Simulation summary

RPBE//r2SCAN+rVV10 gives the etch step (*Ge)(*GeH)Ge(OH)2 + H2O(g) + H2O(g) → (*GeH)Ge(OH)3 + *GeH + H2O(g) (H2O breaking the Ge-Ge back bond, with a second H2O as the proton's relay; once the site has reacted with 1 H2O) on slab of Ge(110) whose top-layer atoms are each capped with one H (1.36 nm² surface cell) (remark: not checked against measurements) a coadsorption energy E_coads of both reactant molecules (negative = bound) of -0.42 eV, an energy of the separated products relative to the separated reactants of -0.44 eV, a reaction energy from separated reactants to adsorbed products of -0.28 eV and a desorption energy E_des of the volatile product of -0.16 eV.
HSE06-D3(BJ)//r2SCAN+rVV10 gives the etch step (*N)2(*NH)SiF + HF(g) + NH3(g) → (*N)(*NH)SiF2 + *NH + NH3(g) (HF breaking the Si-N back bond (to *N), with NH3 as the proton's relay) on (0001) face of beta-Si3N4 carrying 6.0 OH and 6.0 NH groups per square nanometer (1.50 nm² surface cell) (remark: not checked against measurements; a proton is already shared or passed in the adsorbed state; the surface is metastable, as it has a lower form) a coadsorption energy E_coads of both reactant molecules (negative = bound) of -1.36 eV.
ωB97M-V//r2SCAN+rVV10 with a CCSD(T) cluster correction gives the etch step (*O)3Si(OH) + HCl(g) + H2O(g) → (*O)3SiCl + H2O(g) + H2O(g) (HCl replacing OH, with H2O as the proton's relay) on α-cristobalite SiO2(101) with 4.9 single silanols per nm² (1.63 nm² cell) (remark: not checked against measurements; a proton is already shared or passed in the adsorbed state) a coadsorption energy of the two molecules before reaction (negative = bound) of -0.95 eV.
HSE06-D3(BJ)//r2SCAN+rVV10 predicts that the etch step *Ta + *OH + HCl(g) + H2O(g) → *Ta-Cl + H2O(g) + H2O(g) (HCl turning OH into H2O, with H2O as the proton's relay) on OH-terminated amorphous Ta2O5 (4.7 OH nm⁻²) (initial-state d(Ta–O) = 1.90, 1.90, 1.90, 2.04, 2.09, 2.10 Å, 1.27 nm² surface cell) (remark: not checked against measurements; one patch of a glass that a learned potential made; the surface is metastable, as it has a lower form) has a coadsorption energy E_coads of both reactant molecules (negative = bound) of -1.17 eV, an energy of the separated products relative to the separated reactants of 0.68 eV, a reaction energy ΔE at the most favourable site found (isolated reactants to isolated products) of -0.54 eV and a reaction energy from separated reactants to adsorbed products of -1.11 eV.
r2SCAN+rVV10 predicts that the etch step *GeF2 + *O + HF(g) + H2O(g) → *GeF2-F + *O-H + H2O(g) (HF splitting its H-F bond over GeF2 and O, with H2O as the proton's relay) on rutile GeO2(110) covered by 5.6 terminal F and 5.6 bridging F atoms per nm² (initial-state d(Ge–O) = 1.84, 1.84, 1.86, 1.86 Å, d(Ge–F) = 1.92, 1.92 Å, 1.07 nm² surface cell) (remark: not checked against measurements; sensitive to the slab's thickness) has a coadsorption energy E_coads of both reactant molecules (negative = bound) of -0.94 eV.
rev-vdW-DF2//r2SCAN+rVV10 gives the etch step (*NH)(*O)SiF2 + HF(g) + H2O(g) → (*O)SiF3···*NH2 + H2O(g) (HF adding across the Si-N back bond, with H2O as the proton's relay; once the site has reacted with 1 HF) on amorphous Si2N2O with 1.7 NH2, 3.4 OH and 3.4 NH per nm² (at the Si that starts bonded to F at 1.58, F at 1.60, O at 1.62 and N at 1.68 Å, 1.18 nm² cell) (remark: not checked against measurements; one patch of a glass that a learned potential made; one site of one small amorphous model; the surface is metastable, as it has a lower form) a coadsorption energy E_coads of both reactant molecules (negative = bound) of -1.63 eV.
HSE06-D3(BJ)//r2SCAN+rVV10 predicts that the etch step (*Si)Si(OH)3 + H2O(g) + H2O(g) → *SiH + H2O(g) + Si(OH)4(g) (H2O breaking the last Si-Si back bond, with a second H2O as the proton's relay; once the site has reacted with 2 H2O) on slab of Si(110) whose top-layer atoms are each capped with one H (1.25 nm² surface cell) (remark: not checked against measurements) has a coadsorption energy E_coads of both reactant molecules (negative = bound) of -0.99 eV.
RPBE//r2SCAN+rVV10 gives the etch step (*Ge)2(*GeH)Si(OH) + HF(g) + HF(g) → (*Ge)(*GeH)SiF(OH) + *GeH + HF(g) (HF breaking the Si-Ge back bond, with a second HF as the proton's relay) on Si0.5Ge0.5(100), with OH on each dimer's Si and H on its Ge, on alternate sides of the row (at the Si that starts bonded to O at 1.66, Ge at 2.39, Ge at 2.39 and Ge at 2.46 Å, whose 2.39 Å bond breaks, 1.22 nm² cell) (remark: not checked against measurements; one random arrangement of the alloy) a coadsorption energy E_coads of both reactant molecules (negative = bound) of -0.66 eV, an energy of the separated products relative to the separated reactants of -0.14 eV, a reaction energy ΔE at the most favourable site found (isolated reactants to isolated products) of -0.36 eV and a reaction energy from separated reactants to adsorbed products of -0.15 eV.
r2SCAN+rVV10 gives the etch step *In + *OH + HCl(g) + H2O(g) → *In-Cl + H2O(g) + H2O(g) (HCl turning OH into H2O, with H2O as the proton's relay) on hydroxylated bixbyite-type In2O3(111), 3.4 bridging OH/nm² (1.78 nm² surface cell) (remark: not checked against measurements) a coadsorption energy E_coads of both reactant molecules (negative = bound) of -1.18 eV, an energy of the separated products relative to the separated reactants of -1.03 eV and a reaction energy from separated reactants to adsorbed products of -2.64 eV.